bare W(110) vs. amorphous Si<sub>3</sub>N<sub>4</sub> (4.3 nm⁻² NH<sub>2</sub>, 4.3 nm⁻² NH), initial uptake of MoCl5 after the inhibitor HCOOH (100 Pa; a full layer wherever it stays), precursor at 10 Pa by transition-state theory on optB88-vdW//r2SCAN+rVV10 (no better than guessing on published processes) (remark: r2SCAN+rVV10 missed its lab check on sticking probabilities; first steps on ideal surfaces, not a film's selectivity; one patch of a glass that a learned potential made; the limits are for a further step that takes 1 s or no time; the slab has a lower form; this approach missed its lab check on selectivity; uptake on Si3N4 may be too low) -> lower limit of log10 of the uptake rate on W(110) over that on Si3N4 (250 °C) -1.5, upper limit of log10 of the uptake rate on W(110) over that on Si3N4 (250 °C) 4.7